Q: What does r2SCAN give for CoAsS [Pbca]?
A: The density is 6.33 g/cm³, the energy above competing phases is -62 meV/atom and the cohesive energy is 4.00 eV/atom.
Experimentally, CoAsS (cobaltite, Pca21) has a density of 6.3 g/cm³ (specific gravity).

Task: estimate the r2SCAN result for Sc₆WO₁₂ [R-3].
Answer: density 4.95 g/cm³, energy above competing phases 74 meV/atom and cohesive energy 6.96 eV/atom

Q: What does r2SCAN give for Li₂BeNb₄O₈ [R-3m]?
A: The density is 5.82 g/cm³, the energy above competing phases is 45 meV/atom and the cohesive energy is 6.30 eV/atom.

Task: estimate the r²SCAN+rVV10 result for NF₃ [Fd-3].
Answer: density 1.83 g/cm³ and cohesive energy 2.38 eV/atom

Q: What does r2SCAN give for TaWSi₄ [P4/mmm]?
A: The density is 9.48 g/cm³, the energy above competing phases is 39 meV/atom, the cohesive energy is 6.11 eV/atom and the states at Fermi level is 0.18 per eV per atom.

Q: What does r²SCAN+rVV10 give for AgCuAl₂Te₄ [I-4]?
A: The density is 5.34 g/cm³, the energy above competing phases is 7 meV/atom and the cohesive energy is 3.49 eV/atom.

Task: estimate the r²SCAN+rVV10 result for TmAuTe₂ [C2/m].
Answer: density 8.84 g/cm³

Q: What does rev-vdW-DF2 give for Pb2BiAuS4 [Cm]?
A: The density is 7.54 g/cm³ and the energy above competing phases is 49 meV/atom.

Q: What does r2SCAN give for Na₃(CN₂)(N₃) [Pm-3m]?
A: The density is 2.06 g/cm³, the energy above competing phases is 17 meV/atom and the cohesive energy is 4.24 eV/atom.

Task: estimate the r2SCAN result for γ-MgAgSb.
Answer: density 5.71 g/cm³, energy above competing phases 35 meV/atom and cohesive energy 2.63 eV/atom

Task: estimate the r²SCAN+rVV10 result for K5Ge2Se5 [P-1].
Answer: density 3.29 g/cm³, energy above competing phases 65 meV/atom and cohesive energy 3.26 eV/atom

Task: estimate the rev-vdW-DF2 result for Ba₅BiC₆H₆TeIF₁₀ [P3].
Answer: density 4.68 g/cm³

Task: estimate the r2SCAN result for LiSr(CN₂)(OCN) [Cmcm].
Answer: density 2.47 g/cm³, energy above competing phases 78 meV/atom and cohesive energy 5.48 eV/atom

Q: What does r2SCAN give for SnSb [R-3m]?
A: The density is 6.87 g/cm³, the cohesive energy is 2.85 eV/atom and the states at Fermi level is 0.466 per eV per atom.
As measured, SnSb (phase not stated) has a density of 6.94 g/cm³.

Task: estimate the r2SCAN result for hexagonal Gd₂O₃ [P-3m1].
Answer: density 8.49 g/cm³
Measurements on Gd2O3 (Ia-3) find a density of 7.6 g/cm³ (X-ray density).

Task: estimate the r2SCAN result for PON [Cc].
Answer: density 2.70 g/cm³, energy above competing phases -54 meV/atom and cohesive energy 4.94 eV/atom

Q: What does r2SCAN give for Fe₂Ge₃ [P-4c2]?
A: The density is 7.82 g/cm³, the energy above competing phases is 144 meV/atom and the cohesive energy is 4.09 eV/atom.

Task: estimate the r2SCAN result for CuTaMoO6 [C2] (no spin).
Answer: density 6.82 g/cm³ and cohesive energy 5.97 eV/atom

Q: What does r2SCAN give for ReCoB [Pnma]?
A: The density is 14.48 g/cm³, the cohesive energy is 6.37 eV/atom and the states at Fermi level is 0.62 per eV per atom.

Q: What does r2SCAN give for LaGeAsO₆ [P312]?
A: The density is 5.74 g/cm³, the energy above competing phases is 47 meV/atom and the cohesive energy is 5.38 eV/atom.

Q: What does r²SCAN+rVV10 give for Sr5Zr2Ti2NbN10 [P4]?
A: The density is 5.06 g/cm³, the energy above competing phases is 42 meV/atom, the cohesive energy is 5.88 eV/atom and the states at Fermi level is 0.09 per eV per atom.

Q: What does r²SCAN+rVV10 give for Pd₃P₂Se₆S₂ [P-3m1]?
A: The density is 4.69 g/cm³, the energy above competing phases is 13 meV/atom and the cohesive energy is 3.59 eV/atom.

Q: What does r2SCAN give for SiB₂O₅ [C222₁]?
A: The density is 1.96 g/cm³, the energy above competing phases is 53 meV/atom and the cohesive energy is 6.58 eV/atom.

Task: estimate the r²SCAN+rVV10 result for CsVW₂S₆ [P-62m].
Answer: density 5.24 g/cm³, energy above competing phases -12 meV/atom and cohesive energy 5.22 eV/atom

Q: What does r²SCAN+rVV10 give for Ta₃S₂ [Aem2]?
A: The density is 11.13 g/cm³, the energy above competing phases is -38 meV/atom, the cohesive energy is 7.13 eV/atom and the states at Fermi level is 0.07 per eV per atom.

Task: estimate the r2SCAN result for TiNi₄H [Cmmm].
Answer: density 8.10 g/cm³, energy above competing phases 25 meV/atom, cohesive energy 4.56 eV/atom and states at Fermi level 0.31 per eV per atom

Q: What does r2SCAN give for ZnGa₂GeN₄ [Pmn2₁]?
A: The density is 6.07 g/cm³, the energy above competing phases is -1 meV/atom and the cohesive energy is 4.24 eV/atom.

Q: What does r²SCAN+rVV10 give for Li4CuAgSb2 [I-42d]?
A: The density is 5.54 g/cm³, the energy above competing phases is 15 meV/atom and the cohesive energy is 2.90 eV/atom.

Task: estimate the r²SCAN+rVV10 result for Cd2GaSbS2 [Cmc21].
Answer: density 5.11 g/cm³, energy above competing phases 41 meV/atom and cohesive energy 2.99 eV/atom

Task: estimate the r²SCAN+rVV10 result for YSe₂S [Cmcm].
Answer: density 5.29 g/cm³, energy above competing phases -7 meV/atom, cohesive energy 4.69 eV/atom and states at Fermi level 0.15 per eV per atom

Q: What does rev-vdW-DF2 give for LiMg₂SbP [Immm]?
A: The density is 3.00 g/cm³, the energy above competing phases is 124 meV/atom and the states at Fermi level is 0.10 per eV per atom.

Task: estimate the r2SCAN result for perovskite-type RbNbO3 [Amm2].
Answer: density 5.45 g/cm³ and cohesive energy 5.82 eV/atom